DFT results

DyCuPb [P63mc, No. 186], holes / hybrid DFT (HSE06) / thermopower S with 1e+18 carriers/cm³ at 600 K: -20 uV/K / thermopower S with 1e+19 carriers/cm³ at 600 K: -20 uV/K / thermopower S with 1e+20 carriers/cm³ at 600 K: -19 uV/K / thermopower S with 1e+21 carriers/cm³ at 600 K: 5 uV/K
YScS3 [Pnma] / DFT (r2SCAN) / Y phonon band center: 129 cm⁻¹ / Sc phonon band center: 220 cm⁻¹ / S phonon band center: 233 cm⁻¹
thorium oxyselenide [P4/nmm, No. 129] / hybrid DFT (HSE06) / electronic part of the relative permittivity (ε_el): 7.12 / refractive index: 2.67 / optical birefringence: 0.117 / reflectance R (hν < E_g): 0.207 / optical polarizability: 9.24 Å³ per formula unit
CaNi2Si2 [I4/mmm, No. 139] / DFT (r2SCAN) / TCR at 300 K: 0.38 % per K / ρ(77 K): 1.7 μΩ·cm / 300 K resistivity of a 8 nm line along the most conductive of the three axes: 22 μΩ·cm / current-weighted electron mean free path at 300 K: 7.9 nm / Drude relaxation time at 300 K: 12 fs / electronic contribution to the thermal conductivity at 300 K (Wiedemann–Franz law): 56 W/(m K)
elpasolite Cs2KScCl6 [Fm-3m, No. 225], holes / HSE06+SOC / thermopower S with 1e+18 carriers/cm³ at 600 K: 798 uV/K / thermopower S with 1e+19 carriers/cm³ at 600 K: 599 uV/K / thermopower S with 1e+20 carriers/cm³ at 600 K: 401 uV/K / thermopower S with 1e+21 carriers/cm³ at 600 K: 202 uV/K
Sc3GaO6 [R-3, No. 148] / DFT (r2SCAN) / frequency of the strongest IR mode: 386 cm⁻¹ / I_IR of the strongest band: 2172 km/mol / total intensity of the IR-active modes: 9612 km/mol / frequency of the highest polar LO mode: 726 cm⁻¹
Bi2MnInO6 [P1, No. 1] / r2SCAN+U and HSE06 / static dielectric constant: 36.3
Mg3WO6 [P21/c] / DFT (r2SCAN) / cohesive energy E_c including the spin-orbit interaction: 5.69 eV/atom